Calculated properties

When HgS$_{5}$SeZn$_{5}$ in P3m1 is calculated with r2SCAN meta-GGA, the theoretical density is 5.037 g/cm^3, the average nearest-neighbor distance is 2.358 Å, the lattice parameter a is 3.891 Å, the c lattice constant is 19.28 Å and the ⟨d⟩ from the Hg site to its 4 NNs is 2.521 Å.
When CoTi$_{2}$ in I4/mmm (under 8 GPa) is calculated with DFT (PBEsol), the lowest zone-centre optic mode frequency (negative when imaginary) is 204.5 cm^-1.